DFT results

Within HSE06 on r2SCAN geometries, an O atom (bonded to 2 In and 1 Zn; 2.55 Å from the defect) at interstitial H (charge -1; as H on metal; nearest metals Ga at 1.6 Å, In at 2.6 Å, Zn at 2.7 Å, In at 3.4 Å and Ga at 3.6 Å) in a-InGaZnO4 at a low density of 4.75 g/cm³ (remark: such values missed their lab check; a learned potential made the glass; usually not the lowest form at this charge) is found to have a ¹⁷O quadrupolar coupling constant C_Q of 6.00 MHz.